## GaMnNi2 (I4/mmm), (100)-oriented surface, film thickness 7.5 Å
DFT (LDA) results
calculated band-gap energy: 0.00 eV
observed: bulk GaMnNi2 (phase not stated): band gap = 0 eV (metallic, no gap)

## SnGaZnSb3 (Imm2)
DFT (LDA) results
calculated band-gap energy: 0.00 eV

## ZrZn2F8 (C2/m), (001)-oriented surface, film thickness 8.5 Å
DFT-HSE06 results
calculated band-gap energy: 7.17 eV

## chalcopyrite AlLiTe2, (110)-oriented surface, film thickness 6.7 Å
DFT-HSE06 results
calculated band-gap energy: 2.61 eV

## Ni3PtCo2 (Amm2), (010)-oriented surface, film thickness 3.9 Å
PBEsol+DMFT results
calculated band-gap energy: 0.00 eV

## MgCuP (P63mc), (10-10) surface, 6.8 Å film
DFT-HSE06 results
calculated band-gap energy: 0.71 eV

## InSb3Se6 (P21/m), (010) surface, 6.1 Å film
DFT-r2SCAN results
calculated band-gap energy: 0.34 eV

## GaCuLa (P-62m), (10-10)-oriented surface, film thickness 12.2 Å
DFT-HSE06 results
calculated band-gap energy: 0.00 eV

## PbFe5 (P2/m)
DFT-r2SCAN results
calculated band-gap energy: 0.00 eV

## FeLaBa2O6 (Fm-3m)
B1WC results
remark: not the ground state
calculated band-gap energy: 2.05 eV

## InPdPtLa (P-6m2), (11-20)-oriented surface, film thickness 9.2 Å
DFT-HSE06 results
calculated band-gap energy: 0.00 eV

## Lu2MgB6 (P6/mmm)
TM results
calculated band-gap energy: 0.00 eV

## IrCo2Al (P4/mmm)
DFT-HSE06 results
calculated band-gap energy: 0.00 eV

## CaAgAu3P2 (Amm2)
DFT-PBEsol results
calculated band-gap energy: 0.00 eV

## Ti2Pt3Zn (C2/m)
HSE12 results
calculated band-gap energy: 0.00 eV

## MnRhSe4 (P2/m), two-dimensional crystal, 2 ML
rev-vdW-DF2 results
calculated band-gap energy: 0.00 eV

## Ge3As2P (C2/m)
PBEsol+D3(BJ) results
calculated band-gap energy: 0.46 eV

## CaSnZnCdO4 (Pm)
r2SCAN+rVV10 results
calculated band-gap energy: 1.06 eV

## Al2AuAg (P-1)
AM05 results
calculated band-gap energy: 0.00 eV

## In2CuPd8 (C2/m), (100)-oriented surface, film thickness 13.3 Å
DFT-PBEsol results
calculated band-gap energy: 0.00 eV

## ZrAg3LiSe4 (P-43m)
DFT-HSE06 results
calculated band-gap energy: 2.22 eV

## Cd2SeTe (P4/nmm)
DFT-HSE06 results
calculated band-gap energy: 0.00 eV

## RuAg6Pd2 (Immm)
DFT-r2SCAN results
calculated band-gap energy: 0.00 eV

## Al2CuNiLa (P4/nmm)
DFT-r2SCAN results
calculated band-gap energy: 0.00 eV